Co1 In5 in I4/mcm, #140, point defect Ni$_\text{Co}$, 1 out of 4 / HSE06 / density of states within about 0.4 eV of the Fermi energy 0.364 states/eV per atom
Al10 Hg2 Nb1 Ta1 Ti2 in Pmm2, #25, far configuration / HSE06 / density of states within about 0.4 eV of the Fermi energy 0.377 states/eV per atom
Mg1 Ni8 Y3 in Cm, #8, neutral point defect V$_\text{Y}$ (next to 12 Ni and 4 Y), 36-atom supercell / HSE06 / density of states within about 0.4 eV of the Fermi energy 0.542 states/eV per atom
N1 Ti4 in Cmmm, #65, point defect O$_\text{N}$, 1 out of 6 / r2SCAN / density of states within about 0.4 eV of the Fermi energy 0.723 states/eV per atom
Ag5 Bi1 Te6 in C2/m, #12, neutral point defect V$_\text{Te}$ (site 2 of 2), 36-atom supercell / r²SCAN+SOC (remark: doubtful: the cells may differ in a second way, such as a distortion that only some of them made, so their differences needn't come from the stated change) / density of states within about 0.4 eV of the Fermi energy 0.473 states/eV per atom
Y2Pt4InGa3 in P-4m2, neutral Y-on-Ga antisite (8-fold site), 30-atom cell / r²SCAN+SOC / density of states within about 0.4 eV of the Fermi energy 0.475 states/eV per atom
Al1 Co2 Ta1 in Fm-3m, #225, point defect Cd$_\text{Al}$, 1 out of 8 / r2SCAN / density of states within about 0.4 eV of the Fermi energy 0.255 states/eV per atom / net spin magnetic moment per cell 15 Bohr magnetons / largest local magnetic moment (spin contribution) 1.125 Bohr magnetons
La2 Pt1 Se1 in R-3m, #166, point defect S$_\text{Se}$, 1 out of 7 / r²SCAN+SOC / density of states within about 0.4 eV of the Fermi energy 0.658 states/eV per atom
L11 PtCu in R-3m, Cd substituting for Pt, 12.5% Cd / r2SCAN / density of states within about 0.4 eV of the Fermi energy 0.479 states/eV per atom
T′-lanthanum cuprate, point defect Si$_\text{O}$ (6-fold site), 1 out of 20 / r2SCAN (remark: doubtful: the cell's symmetry or starting geometry may have kept it from a lower structure) / density of states within about 0.4 eV of the Fermi energy 0.161 states/eV per atom
Al1 Pt9 Sn2 in P4/mmm, #123, point defect Ni$_\text{Pt}$ (site 3 of 4), 1 out of 36 / r²SCAN+rVV10 / density of states within about 0.4 eV of the Fermi energy 0.408 states/eV per atom
LaSc2Rh9 in C2/m, Ni substituting for Rh (12-fold site), 1 in 27 / N12 / density of states within about 0.4 eV of the Fermi energy 1.026 states/eV per atom
Ir1 Rh1 Sr6 in Amm2, #38, neutral point defect V$_\text{Sr}$ (site 3 of 4), 24-atom supercell / OFR2 / density of states within about 0.4 eV of the Fermi energy 0.607 states/eV per atom
In2 Y1 Zn1 in P4/mmm, #123, neutral point defect Y$_\text{In}$, 32-atom supercell / HSE06 / density of states within about 0.4 eV of the Fermi energy 0.351 states/eV per atom
AgCu2Al in P4mm, neutral Ag-on-Cu antisite (8-fold site), 32-atom cell / BEEF-vdW / density of states within about 0.4 eV of the Fermi energy 0.259 states/eV per atom
Ga7 Pt4 Sr3 in P-1, #2 / r²SCAN+SOC / density of states within about 0.4 eV of the Fermi energy 0.401 states/eV per atom